Computed values

Q: What does r2SCAN with HSE06 band edges give for a magnesium substitutional on lanthanum in La2O2(SO4) (space group C2/c)?
A: The ε(+2/+1) − E_v is 0.95 eV, the E_c − ε(+2/+1) is 5.84 eV, the ε(+1/−1) − E_v is 1.35 eV and the E_c − ε(+1/−1) is 5.44 eV.

Task: estimate the r2SCAN with HSE06 band edges result for the sulfur vacancy in Mg5SeS4 (space group I4/mmm) (Wyckoff position 4e at (0, 0, 0.1)) (remark: further charges may be stable).
Answer: ε(+2/+1) − E_v 2.23 eV, E_c − ε(+2/+1) 1.28 eV, ε(+1/0) − E_v 2.63 eV and E_c − ε(+1/0) 0.88 eV

Task: estimate the HSE06 result for a tellurium substitutional on antimony in half-Heusler TbPtSb (remark: further charges may be stable; 4f levels left out).
Answer: ε(+1/0) − E_v 0.81 eV and E_c − ε(+1/0) 0.00 eV

Task: estimate the HSE06 result for Ga on As's site next to Si on As's site in zinc-blende GaAs (space group F-43m).
Answer: ε(+1/0) − E_v 0.09 eV, E_c − ε(+1/0) 1.26 eV, ε(0/−1) − E_v 0.31 eV, E_c − ε(0/−1) 1.04 eV, ε(−1/−2) − E_v 0.85 eV and E_c − ε(−1/−2) 0.50 eV